Computed values

chlorinated monoclinic HfO2(-111), with 2.3 terminal Cl and 6.9 bridging Cl per nm², one impact of a neutral 25 eV Ar atom, incident along the normal, on a line that passes 0.48 Å from Cl 1.1 Å above the top and 1.72 Å from Hf 0.6 Å below the top, slab at 0 K by r²SCAN molecular dynamics (remark: one trajectory, not a mean) -> kinetic energy of all atoms neither sputtered nor reflected at the end of the run (418 fs) 7.60 eV, rise in the system's potential energy when the run ends at 418 fs 7.86 eV, total energy absorbed by the damping that represents the bulk at the final time of 418 fs 8.16 eV
uncovered W(100) substrate, one impact of a neutral 15 eV He atom, incident along the normal, on a line that passes 1.41 Å from W at the top and 1.74 Å from W at the top, slab at 0 K by r²SCAN molecular dynamics (remark: one trajectory, not a mean) -> kinetic energy of all atoms neither sputtered nor reflected at the end of the run (103 fs) 0.94 eV, rise in the system's potential energy when the run ends at 103 fs 0.93 eV, total energy absorbed by the damping that represents the bulk at the final time of 103 fs 0.06 eV
(0001) plane of graphite, one impact of a neutral 56 eV Ar atom, incident along the normal, aimed at a point 0.1 Å from the highest C atom, on a line that passes 0.10 Å from C at the top and 1.36 Å from C at the top, slab at 0 K by r²SCAN molecular dynamics (remark: the total energy wasn't well conserved; the whole top sheet rose, which only so small a cell allows; one trajectory, not a mean) -> kinetic energy of all atoms neither sputtered nor reflected at the end of the run (416 fs) 15.53 eV, rise in the system's potential energy when the run ends at 416 fs 15.79 eV, total energy absorbed by the damping that represents the bulk at the final time of 416 fs 19.99 eV
rearranged form of amorphous SiO2 with F, one impact of a neutral 5 eV Cl atom, incident along the normal, aimed at a point 0.1 Å from the highest Si atom, on a line that passes 0.89 Å from F 0.8 Å above the top and 0.10 Å from Si 0.4 Å below the top, slab at 0 K by r²SCAN molecular dynamics (remark: one trajectory, not a mean; a learned potential made the glass) -> kinetic energy of all atoms neither sputtered nor reflected at the end of the run (289 fs) 1.50 eV, rise in the system's potential energy when the run ends at 289 fs 1.92 eV, total energy absorbed by the damping that represents the bulk at the final time of 289 fs 0.77 eV
uncovered Pt(111) substrate, one impact of a neutral 6.8 eV Xe atom, incidence angle 30° from the surface normal, impact parameters 1.34 and 1.09 Å to two top-layer Pt atoms, slab at 0 K by r²SCAN molecular dynamics (remark: one trajectory, not a mean) -> kinetic energy of all atoms neither sputtered nor reflected at the end of the run (414 fs) 1.26 eV, rise in the system's potential energy when the run ends at 414 fs 1.47 eV, total energy absorbed by the damping that represents the bulk at the final time of 414 fs 0.66 eV
bare Si(100)-p(2×2) surface with asymmetric dimers, one impact of a neutral 5 eV H atom, incident along the normal, on a line that passes 1.79 Å from Si at the top and 0.84 Å from Si 1.4 Å below the top, slab at 0 K by r²SCAN molecular dynamics (remark: the total energy wasn't well conserved; the slab is thin for this impact; one trajectory, not a mean) -> kinetic energy of all atoms neither sputtered nor reflected at the end of the run (167 fs) 1.01 eV, rise in the system's potential energy when the run ends at 167 fs 1.00 eV, total energy absorbed by the damping that represents the bulk at the final time of 167 fs 0.43 eV
bare Cu(111), one impact of a neutral 50 eV Ar atom, incident along the normal, on a line that passes 0.71 Å from Cu at the top and 1.90 Å from Cu at the top, slab at 0 K by r²SCAN molecular dynamics (remark: one trajectory, not a mean) -> kinetic energy of all atoms neither sputtered nor reflected at the end of the run (185 fs) 12.74 eV, rise in the system's potential energy when the run ends at 185 fs 19.43 eV, total energy absorbed by the damping that represents the bulk at the final time of 185 fs 12.90 eV